Calculated properties

With r2SCAN on HSE06 geometries, we obtain for Sc on Si's site in diamond cubic Si in Fd-3m (charge 0, spin 1/2, about Cs symmetry, nucleus: Sc with 4 Si at 2.61 to 2.67 Å, part of the defect, 2.67 Å from the atom with the most spin) (remark: not checked against measurements; sensitive to the k-mesh) an e²qQ/h of ⁴⁵Sc of 1.09 MHz.